Computed values

When CuI [P42/mnm] is calculated with HSE06, the theoretical energy band gap is 2.5 eV. Experiment gives CuI (sphalerite, F-43m) a band gap of 3.06 eV (298 K).
When CuSe [F-43m, cubic] is calculated with r2SCAN, the theoretical energy band gap is 0.0 eV.
We ran r2SCAN+rVV10 on Ba2Pt [Fm-3m, cubic] and found that its theoretical energy band gap is 0.0 eV.
When K2ZnGeS4 [I-4, tetragonal] is calculated with HSE06, the theoretical energy band gap is 3.6 eV.
When Li7AlTa2O10 [P-1, triclinic] is calculated with r2SCAN, the theoretical energy band gap is 4.9 eV.
When Ba3HfTi2O9 [Cm, monoclinic] is calculated with HSE06, the theoretical energy band gap is 3.7 eV.
We ran r2SCAN on Gd3CNBr [P3m1, trigonal] and found that its theoretical energy band gap is 0.0 eV.
When Ca3Zr2Ta2N8 [C2/m, monoclinic] is calculated with HSE06, the theoretical energy band gap is 1.9 eV.